Simulation summary

1. Re impurity at the Σ5 (310)[001] symmetric tilt grain boundary in face-centered cubic Cu, ground-state solute position, one solute per 0.81 nm² of boundary: DFT-r2SCAN d_min(Re-Cu) at the Re solute 2.61 Å, Bader charge of the Re solute 0.11 e, m_Hirshfeld of the Re solute 0.65 μ_B, Voronoi volume of the Re solute 14.2 Å^3
2. the reaction Mo(acac)3* → Mo(acac)2* + acac* on Mo(110) precovered with 11.4 Si per nm², 1.75 nm² cell, acac: acetylacetonate: RPBE//rev-vdW-DF2 (remark: the barrier may be far too high, as the path may not begin at the reactant's lowest pose; the path may rise further; only an estimate, as no saddle converged; the reactant is unbound in this method, so this means little) activation energy (E_a) relative to the adsorbed reactant state 0.89 eV
3. indium mononitride, point defect Y_In, neutral defects, 1 × 10²⁰ cm⁻³, directionally averaged: r2SCAN + T-matrix and Boltzmann transport (remark: this method missed its lab check) lattice thermal conductivity κ_L at 200 K 132 W m⁻¹ K⁻¹, lattice thermal conductivity κ_L at 400 K 64.4 W m⁻¹ K⁻¹, lattice thermal conductivity κ_L at 600 K 41.4 W m⁻¹ K⁻¹
4. initially bare rutile SnO2(110), after adsorbing 0.8 HBr per nm², 1.29 nm² cell: HSE06//r2SCAN+rVV10 (remark: sensitive to the slab's thickness) ΔV_vac relative to the unmodified surface, referenced to the bulk-like potential in the slab interior -0.06 eV
5. zinc blende aluminum monophosphide (No. 216), point defect Fe_Al, uncharged, 5 unpaired e⁻: DFT-r2SCAN Fe self-force constant (same in all directions) 9.7 eV/Å²
6. amorphous 4:1:1 indium-gallium-zinc oxide, O atom (bonded to 4 In; 3.70 Å from the defect) at an O vacancy (charge +2; the missing O was bonded to 3 In; nearest metals In at 2.3 Å, In at 2.5 Å, In at 2.8 Å, In at 3.0 Å and In at 3.1 Å): LAK on r2SCAN geometries (remark: such values missed their lab check; a learned potential made the glass) electric quadrupole coupling constant C_Q of the O-17 nucleus -2.09 MHz
7. rutile TiO2 (P42/mnm), Na on Ti's site: DFT-HSE06 nearest-neighbour distance d_NN of Na (neighbour: O), charge -1 2.13 Å, displacement of Na from the lattice site in charge state -1 0.21 Å
8. Ga2O3 in the amorphous state, Ga atom (bonded to 4 O; 2.38 Å from the defect) at an O vacancy holding two H (charge +2; as one H on metal and a hydroxyl; the missing O was bonded to 3 Ga; nearest metals Ga at 1.9 Å, Ga at 2.3 Å, Ga at 2.5 Å, Ga at 2.7 Å and Ga at 2.9 Å): DFT-r2SCAN (remark: not checked against measurements; a learned potential made the glass; without the cell's charged background, about 0.2 eV higher per unit of positive charge; with the core hole its sign may differ) initial-state Ga 1s binding energy relative to the average for gallium in the defect-free film 0.37 eV, initial-state Ga 1s core-level shift (CLS) from the same atom's binding energy in the pristine structure 0.43 eV
9. bare monoclinic HfO2(-111), C atom (bonded to 3 H and N; C-N 1.46 Å) of intact adsorbed Zr(NMe2)4, coverage 0.76 per nm²: r2SCAN+rVV10 min. C-H bond distance 1.10 Å, largest bond length d(C–H) 1.11 Å, height relative to the topmost heavy atom of the surface before adsorption 1.2 Å
10. Lu2Ni2In (Cmmm), with the a axis shorter than b: RPBE (remark: not checked against measurements) λ_e-ph 0.259, a-axis transport EPC constant 0.261, λ_tr (∥ b) 0.243, transport electron-phonon coupling constant λ_tr along c 0.294, logarithmically averaged phonon energy ħω_log 11.6 meV
11. gas-phase proton-transfer reaction IrCl3 + H2O2 → Ir(OOH)Cl2 + HCl: transition-state theory with Eckart tunneling on PBE0-D3(BJ)//ωB97X-D3(BJ) (remark: the same calculation in ωB97M-V missed its lab check on rates; overstated, as the saddle lies below the reactants; strong spin-orbit coupling is left out) log10(k_∞/cm³ molecule⁻¹ s⁻¹) at 100 °C -12.4, log10(k_∞/cm³ molecule⁻¹ s⁻¹) at 200 °C -12.1, log10(k_∞/cm³ molecule⁻¹ s⁻¹) at 300 °C -12.2, log10(k_∞/cm³ molecule⁻¹ s⁻¹) at 400 °C -12.4
12. vacuum-separated Hf0.5Zr0.5O2 (101) slab containing 8 cation planes and constructed from the non-centrosymmetric orthorhombic structure (space group Pca2_1), [001] polar axis, Hf and Zr on alternating atomic planes, NH3 adsorbed on both surfaces at 3 per 37 Å² each: r2SCAN+rVV10 (remark: not checked against measurements; it may have no barrier to the lower form; only metastable) layer-averaged bond length for cation layer 1 (layer 1 at the positive polar face) 2.118 Å, layer-averaged bond length for cation layer 2 (layer 1 at the positive polar face) 2.126 Å, layer-averaged bond length for cation layer 3 (layer 1 at the positive polar face) 2.132 Å, layer-averaged bond length for cation layer 4 (layer 1 at the positive polar face) 2.127 Å, layer-averaged bond length for cation layer 5 (layer 1 at the positive polar face) 2.126 Å, layer-averaged bond length for cation layer 6 (layer 1 at the positive polar face) 2.132 Å
13. substitutional Ir at a site 4.0 Å below the Rh(110) surface: rev-vdW-DF2 h_Ir above the clean-surface top atomic plane -3.95 Å, off-site displacement of Ir 0.00 Å, distance from the iridium atom to its nearest rhodium neighbor 2.66 Å, Bader charge of the iridium atom -0.10 e, largest host-lattice atomic displacement u_max 0.01 Å
14. germanium, point defect Ti_i, at the measured lattice, charge +1, spin 3/2, about Td symmetry, nucleus: Ge with 4 Ge at 2.45 Å, 6.19 Å from the atom with the most spin, mean of 12 alike: r2SCAN on HSE06 geometries spin-up minus spin-down electron count in the atom's Voronoi cell 0.005 electrons
15. wurtzite-type AlN(0001) capacitor with Ni-terminated NiSi2(001) electrodes at zero bias, 8 cation planes thick, fluorite-type NiSi2 strained to fit the film, abrupt single-domain model, polarized from bottom to top, with one N vacancy in the outermost layer at the bottom interface, one per 75 Å², neutral cell: PBEsol with a finer k-mesh on r2SCAN+rVV10 geometries (remark: not checked against measurements; an electrode reconstructed) uncorrected vacancy formation energy referenced to N2 at 0 K 2.75 eV
16. θ-Al2O3 (C2/m), Hf on Al's site next to Mg on Al's site, in its lowest form at each charge: DD-r2SCAN (remark: its two charges lie on unlike sites or axes; not checked against measurements) charge-state transition level (0/1-) referenced to the VBM 7.38 eV, pressure dependence of the (0/-1) level above E_V, d(E_T − E_V)/dP 7 meV/GPa, pressure derivative of the (0/-1) level depth below the conduction-band minimum 38 meV/GPa
17. amorphous MgSiO3, reaction Si-O + H2 → Si-H + H-O of one molecule with one Si-O bond, at the bond with the lowest transition state found: r2SCAN on r2SCAN+rVV10 geometries (remark: barely checked against measurements; a learned potential made the glass; probably about 0.2 eV too low, to judge by coupled cluster on molecules; the search is unsure in glasses with a metal) energy barrier relative to the most stable pre-reaction complex at the bond 1.51 eV
18. aqueous conversion of [Y(NH2O)(H2O)6]²⁺ (distorted dodecahedral, singlet, ligand bound by 1 O on N and 1 amine N) to [Y(NH2OH)(OH)(H2O)5]²⁺ (capped octahedral, singlet, ligand bound by 1 O on N, protonated at amine N), balanced by liquid water; ligand, in any protonation state: hydroxylamine: PBE0-D3(BJ)/SMD//B3LYP-D4 with no outer waters (remark: not checked against measurements) standard Gibbs free energy change at 25 °C 2.3 kJ/mol
19. amorphous In-Ga-Zn oxide (In:Ga:Zn = 2:1:2), O atom (bonded to 2 In, 1 Ga and 1 Zn; 2.79 Å from the defect) at an O vacancy holding two H (charge 0; as two H on metals; the missing O was bonded to 2 In and 1 Zn; nearest metals Zn at 2.0 Å, In at 2.1 Å, Zn at 2.9 Å, In at 3.1 Å and Zn at 3.4 Å): DFT-r2SCAN (remark: such values missed their lab check; a learned potential made the glass; includes a lasting rearrangement of the glass) electric quadrupole coupling constant C_Q of the O-17 nucleus -2.12 MHz, EFG asymmetry parameter η 0.26
20. reaction Mo((CH3)3CN)2(N(CH3)2)2* → Mo((CH3)3CN)2(N(CH3)2)* + N(CH3)2* on Si-terminated tetragonal MoSi2(112) precovered with 1.8 (CH3)3CN per nm², in-plane cell area 1.65 nm²: harmonic transition-state theory on RPBE//rev-vdW-DF2 (remark: the surface itself rearranges; the barrier may be far too high, as the path may not begin at the reactant's lowest pose; the layer rearranges into a higher form than its reference, and a lower one may exist; may be too fast, as any rise to the separated fragments isn't counted; the reactant is unbound in this method, so this means little) log10 of the forward rate constant in s⁻¹ at 200 °C 2.7, log10 of the forward rate constant in s⁻¹ at 300 °C 4.5, log10 of the forward rate constant in s⁻¹ at 400 °C 5.8
21. reaction Ti(N(CH3)2)3(Cp)* → Ti(CH3NCH2)(N(CH3)2)2(Cp)* + H* on Si-terminated C54-TiSi2(111) precovered with 17.6 Ti per nm², in-plane cell area 1.82 nm²: harmonic transition-state theory on r2SCAN+rVV10//rev-vdW-DF2 (remark: the same calculation in rev-vdW-DF2 missed its lab check on clean surfaces' barriers; the program warned about an electronic state; may be too fast, as any rise to the separated fragments isn't counted) log₁₀ of the surface reaction probability per collision from the gas phase at 300 °C 0.0
22. polar orthorhombic (Pca21) ZrO2 with uncompensated vacancies on 3.12% of the O sites, (111) film at +2% biaxial strain, Zr32O62 cell, uniform polarization reversal with oxygen crossing the cation planes, through Pbcm: DFT-r2SCAN (remark: not checked against measurements) ferroelectric switching energy barrier 152.4 meV per formula unit, end-point energy difference of the switching path (final minus initial) at fixed dopant arrangement 4.4 meV per formula unit, spontaneous polarization P_s (half the switched charge along c) 70.5 μC/cm²
23. AlN(0001), with three F for every four top Al atoms, surface Al atom (bonded to 3 N, and to F of the adsorbate; 1.7 Å below the adsorbate-free surface's top heavy atom) beside reacted CF2 (split into C (on Al and N) and 2 × F (on Al)), coverage 1.00 per nm²: r2SCAN ΔSCF on r2SCAN+rVV10 geometries (remark: its lab check passed, but had no case like this; the slab has an unscreened polarization field; other products may be lower) final-state relaxation term in BE(Al 2p3/2) − BE(substrate Al 2p3/2) 0.43 eV
24. amorphous indium-zinc oxide (1:5 In:Zn), Zn atom (bonded to 4 O; 3.50 Å from the defect) at an O vacancy (charge +2; the missing O was bonded to 2 In and 2 Zn; nearest metals Zn at 2.3 Å, Zn at 2.4 Å, In at 2.4 Å, In at 2.7 Å and Zn at 2.9 Å): HSE06 on r2SCAN geometries (remark: such values missed their lab check; a learned potential made the glass) ⁶⁷Zn quadrupolar coupling constant C_Q 21.8 MHz
25. nitrided SiO2 on Si0.75Ge0.25(110) strained to the Si lattice constant, Si atom (bonded to 3 O at 1.60 to 1.61 Å and 1 N at 1.73 Å; bonded to the added O; 0.8 Å into the amorphous SiO2 from the interface) at an N dangling bond (backed by two Si) with O in place of the N (charge 0; 0.1 Å into the amorphous SiO2 from the interface) in a stack: DFT-HSE06 (remark: one small model of the interface) IAO atomic charge of silicon in the electronic ground state 1.74 e
26. niobium trialuminide (No. 139), D022 structure, shear on the (110) plane in the [1-11] direction, remaining stresses relaxed to zero: DFT-r2SCAN strain energy at 1.4% shear strain 1.0 meV/atom, strain energy at 3.5% shear strain 6.3 meV/atom, strain energy at 7% shear strain 24.7 meV/atom, strain energy at 10.5% shear strain 54.7 meV/atom, strain energy at 14% shear strain 94.6 meV/atom, strain energy at 17.5% shear strain 142.2 meV/atom
27. gaseous Hf(GeH3)Cl3, name: trichloro(germyl)hafnium: binary-encounter-Bethe (BEB) theory on G0W0 levels//ωB97X-D3(BJ) (remark: not checked against measurements) total EI cross section (70 eV) 19.0 Å², total EI cross section (100 eV) 17.9 Å², total EI cross section (200 eV) 13.6 Å², total EI cross section (500 eV) 7.73 Å², total EI cross section (1000 eV) 4.62 Å²
28. Si(100)-(2×1), with one OH and one H on each dimer, and every OH on the same side of the row, band of the antisymmetric Hf-O stretch of O bonded to Hf and Si (mixed with the Si-O stretch of O bonded to Hf and Si; one mode per cell) at the reacting site after the step O-H* + O-HfCl3* → (O)2HfCl2* + HCl (earlier: HfCl4 binds at O-H and loses Cl as HCl), 1.2 nm² cell: rev-vdW-DF2 (remark: the product may have lower forms) harmonic vibrational frequency 517 1/cm
29. amorphous gallium-zinc oxide (1:2 Ga:Zn), O atom (bonded to 1 Ga and 3 Zn at 1.88 to 2.09 Å), defect-free, melt-quenched sample 3: DFT-r2SCAN (remark: such values missed their lab check; a learned potential made the glass) electric quadrupole coupling constant C_Q of the O-17 nucleus -2.60 MHz, EFG asymmetry parameter η 0.69
30. amorphous indium-gallium oxide (3:1 In:Ga), Ga atom (bonded to 5 O at 1.86 to 2.00 Å), defect-free, melt-quenched sample 7: DFT-r2SCAN (remark: such values missed their lab check; a learned potential made the glass) ⁷¹Ga QCC (C_Q) 19.5 MHz, EFG asymmetry parameter η 0.67
31. wurtzite-type Zn0.67Mg0.33O(0001) capacitor with Si-terminated CoSi2(111) electrodes at zero bias, 8 cation planes thick, ordered alloy with zigzag chains of the rarer cation, fluorite-type CoSi2 strained to fit the film, single domain, planes counted from the interface that the polarization points away from: r2SCAN+rVV10 (remark: not checked against measurements; an electrode reconstructed; an interface reacted) layer-resolved density of states at E_F for cation layer 1 0.024 per eV per cation, layer-resolved density of states at E_F for cation layer 2 0.0016 per eV per cation, layer-resolved density of states at E_F for cation layer 3 0.00026 per eV per cation, layer-resolved density of states at E_F for cation layer 4 5.3e-05 per eV per cation, layer-resolved density of states at E_F for cation layer 5 2.4e-05 per eV per cation, layer-resolved density of states at E_F for cation layer 6 9.1e-05 per eV per cation
32. amorphous Zn2SiO4, reaction Zn-O + H2 → Zn-H + H-O of one molecule with one Zn-O bond, at one 3.36 Å bond picked for a low transition state, with the attacked Zn bonded to 3 O, and the leaving O to 1 Si and 2 Zn at angles of 65°, 113° and 139° to the bond: PBE0-D3(BJ) on r2SCAN+rVV10 geometries (remark: a learned potential made the glass; reducing the cations instead may be far more favourable; the attacked bond doesn't fully break) theoretical Γ-point electronic gap of the cell in the reaction's final state 4.87 eV